DFT results

S4Se2Ti2Zr (#156), biaxially strained by +0.5% in the (0001) plane
functional: r2SCAN meta-GGA
remark: doubtful: the gap is so narrow that the bands may be crossed or inverted
computed minimum direct band gap: 0.214 eV

CuRbSe (#194)
functional: GGA-PBEsol
computed minimum direct band gap: 0.158 eV

Br2GeI2In2 (#12)
functional: DD-RSH-CAM
computed minimum direct band gap: 1.718 eV

As2AuIn3Te2 (#115)
functional: HSE06 hybrid DFT
computed minimum direct band gap: 0.155 eV

AlBGa3Sb5 (#44)
functional: HSE06 hybrid DFT
computed minimum direct band gap: 0.571 eV

SnPb2O4 (P1), +3% biaxial strain in the (001) plane
functional: HSE06 hybrid DFT
computed minimum direct band gap: 2.827 eV

B2GaNP2 (#156)
functional: HSEsol
computed minimum direct band gap: 1.883 eV

Na3YO3 (Pm-3m)
functional: r²SCAN0
computed minimum direct band gap: 4.111 eV